## interstitial O in amorphous InGaZnO4 of low density (5.24 g/cm³), at a site where it rests at charge 0 as a peroxide ion, with O bonded to Ga at 1.99 Å, In at 2.21 Å, and O bonded to Zn at 2.07 Å, In at 2.25 Å, Zn at 2.29 Å
DFT-r2SCAN results
remark: a learned potential made the glass; not checked against measurements, and a related check on crystals missed; one site in one model; includes a lasting rearrangement of the glass
E(0/2−) - E_VBM: 0.39 eV

## monoclinic hafnium oxide [P21/c, No. 14], tungsten substitutional on hafnium
DFT-HSE06 results
remark: spin-orbit coupling matters here, and is left out; less sure for a partly filled d or f shell; a charge may not be stable; the host's gap may be too narrow
E(0/−) - E_VBM: 5.24 eV
E_CBM - E(0/−): 0.44 eV
E(−/2−) - E_VBM: 5.46 eV
E_CBM - E(−/2−): 0.22 eV

## O interstitial in amorphous In-Ga-Zn-O (In:Ga:Zn = 3:2:1), at a site where it rests at charge 0 as a peroxide ion, with O bonded to Ga at 1.89 Å, Ga at 2.06 Å, and O bonded to Ga at 2.08 Å, In at 2.15 Å, In at 2.34 Å
DFT-r2SCAN results
remark: a learned potential made the glass; not checked against measurements, and a related check on crystals missed; one site in one model
E(0/2−) - E_VBM: 0.97 eV

## ZrSiO4 [I41/amd], Er on Zr's site
DD-RSH-CAM results
remark: a lower state may be missing; a charge may not be stable; the carriers may be the host's own; this method missed its lab check; 4f levels left out
E(+/0) - E_VBM: 1.36 eV
E_CBM - E(+/0): 6.61 eV

## monoclinic zirconia, tin substitutional on zirconium
r²SCAN with HSE06 band edges results
remark: the host's gap may be too narrow; the carriers probably lie mostly on the host's atoms
E(0/2−) - E_VBM: 4.39 eV
E_CBM - E(0/2−): 0.81 eV

## zincblende GeSi [F-43m, No. 216], aluminum substitutional on germanium
DFT-HSE06 results
remark: may be too deep; not checked against measurements
E(0/−) - E_VBM: 0.12 eV
E_CBM - E(0/−): 0.98 eV

## Zn atom dissolved interstitially in amorphous SiO2, average of the lowest-energy sites of the cells
PBEsol on r²SCAN geometries results
remark: not checked against measurements; a learned potential made the glass
E(2+/0) - E_VBM: 2.13 eV

## 2H-tungsten disulfide [P63/mmc, No. 194], aluminum substitutional on tungsten
G₀W₀@r²SCAN + r²SCAN+rVV10 relaxation energies results
remark: a lower state may be missing; the carriers may be the host's own; a doubtful quasiparticle; not converged with the cell's size; not checked against measurements
E(0/−) - E_VBM: 0.39 eV

## HfZrO4 (HZO) [P21, No. 4], interstitial zinc, alloy with an ordered atomic arrangement
DFT-HSE06 results
remark: a lower state may be missing; the host's gap may be too narrow; this method missed its lab check
E(2+/0) - E_VBM: 4.36 eV
E_CBM - E(2+/0): 1.38 eV

## c-silicon, nitrogen-vacancy complex, minimum-energy configuration at every charge state
DFT-HSE06 results
E(+/0) - E_VBM: 0.19 eV
pressure coefficient of the (+1/0) charge transition level with respect to the valence band edge: -35 meV/GPa
pressure coefficient of the (+1/0) transition level relative to the conduction band, as depth below the CBM: 17 meV/GPa

## alpha-germanium telluride [R3m, No. 160], chromium substitutional on germanium
r²SCAN+rVV10 with HSE06 band edges results
remark: spin-orbit coupling matters here, and is left out; less sure for a partly filled d or f shell; a charge may not be stable; this method missed its lab check
E(+/0) - E_VBM: 0.11 eV
E_CBM - E(+/0): 0.61 eV

## F_ad on free-standing ML 2H-MoS2
r²SCAN+rVV10 with spin–orbit coupling results
remark: such values missed their lab check
E(+/0) - E_VBM: 0.56 eV
E_CBM - E(+/0): 1.17 eV
ε(+1/0) − E_vac: -5.57 eV
E(0/−) - E_VBM: 1.14 eV
E_CBM - E(0/−): 0.59 eV
ε(0/-1) − E_vac: -4.99 eV

## 2H-tungsten diselenide, interstitial magnesium
DD-RSH-CAM results
remark: a lower state may be missing; a less sure level; this method missed its lab check
E(2+/+) - E_VBM: 1.02 eV
E_CBM - E(2+/+): 0.49 eV

## diamond-cubic Ge [Fd-3m], K on Ge's site
DD-RSH-CAM + a hydrogenic model with r²SCAN's band mass results
remark: an unsure finite-size correction; not converged with the cell's size; spin-orbit coupling matters here, and is left out; this method missed its lab check
E(0/−) - E_VBM: 0.01 eV
E_CBM - E(0/−): 0.70 eV

## ZB gallium arsenide, nitrogen substitutional on arsenic complexed with interstitial hydrogen, minimum-energy configuration at every charge state
DFT-r2SCAN results
E(+/0) - E_VBM: 0.71 eV
pressure coefficient of the (+1/0) charge transition level with respect to the valence band edge: -15 meV/GPa
pressure coefficient of the (+1/0) transition level relative to the conduction band, as depth below the CBM: 126 meV/GPa

## free-standing GaSe monolayer with an Bi adatom
dielectric-dependent range-separated hybrid r²SCAN results
remark: the defect holds the carrier little better than the perfect sheet does; the same atoms are lower as another defect; a charge is only barely stable; such values missed their lab check
E(−/2−) - E_VBM: 3.85 eV
E_CBM - E(−/2−): -0.11 eV
ε(-1/-2) − E_vac: -2.95 eV